Computed values

compound & space group & case & functional & remark & result \\
\hline
WRh3 & P63/mmc & Sr substituting for Rh, 16.7% Sr & r2SCAN+SOC & - & DOS within ~0.4 eV of EF 0.651 states/eV per atom \\
tetragonal La₄In₂O & #139 & (100) surface, slab thickness = 7.3 Å & PBEsol & - & vacuum work function 2.75 eV \\
SnGeO4 & Pmmm & Pb substituting for Sn (site 2 of 2), 1 in 6 & HSE06 & doubtful: it includes the strain energy of another functional's geometry & energy of substitution 3.47 eV \\
tetragonal Nb₈CN₄ & #123 & O dopant on a C site, site fraction 1/4 & r²SCAN & - & unit-cell edge length a 4.357 Å; lattice parameter c 8.777 Å; mean dopant-site bond length (CN = 6) 2.278 Å; per-atom volume change ΔV/V0 -0.324 % \\
tetragonal tristrontium silicate (Sr₃SiO₅) & #130 & Se dopant on an O site (5-fold site), site fraction 1/20 & PBEsol & - & energy of substitution 3.19 eV \\
rhombohedral bismuth selenide (Bi₂Se₃) & #167 & Sn dopant on a Bi site, site fraction 1/12 & PBEsol & doubtful: the moment doesn't fit the electron count, so bands are partly filled on this k-mesh & net magnetic moment of the simulation cell (spin only) 0.555 Bohr magnetons; maximum local spin moment 0.091 Bohr magnetons \\
Ti2Nb8Ge3Si3 & P1 & neutral H interstitial, 32-atom cell, from the pure elements & OFR2 & doubtful: it includes the strain energy of another functional's geometry & ΔEf -0.35 eV \\
orthorhombic Co₂PtNi₄ & #44 & (100) surface, slab thickness = 6.3 Å & r²SCAN & - & surface energy σ 2.31 J/m^2 \\